Simulation summary

Li₆PtPb₂ (P6̄2m), point defect Sb_Pb, 1 out of 6 / DFT-PBEsol (remark: doubtful: the cells may differ in a second way, such as a distortion that only some of them made, so their differences needn't come from the stated change) / mean distance from the doped site to its 11 nearest neighbours: 2.921 Å
rocksalt sodium bromide(110) (Fm3̄m), 6.3 Å thick layer / DFT-r2SCAN / calculated smallest direct gap: 4.194 eV [observed: bulk NaBr (rock-salt, Fm-3m): band gap = 7.5 eV (approximate)]
Ni2Cu5 (C2/m) / EAM (force field) / bulk modulus: 148 GPa
ordered Ge₀.₅Si₀.₅O₂(010) (P2₁2₁2), 4.7 Å thick layer / PET-OMat-S (machine-learned potential) / surface energy: 0.4 J/m²
silver nitrite (Imm2), freestanding sheet, 5L / HSE06@PBE / electron affinity: 5.1 eV
Sn₂Ge₂C (Cm) / DFT-PBE / energy of formation: 0.5 eV per atom
sodium yttrium fluoride(112̄0) (R3̄m), 7.9 Å thick layer / DFT-PBE (remark: doubtful) / distance between the film's outermost nuclei: 6.136 Å
InGaScAlO6 (Cm) / DFT-PBE / density: 4.936 g/cm³ / mean distance to the nearest neighbour: 1.923 Å / lattice constant a: 12.34 Å / lattice constant b: 3.145 Å / lattice constant c: 6.354 Å / β of the conventional cell: 105.9 °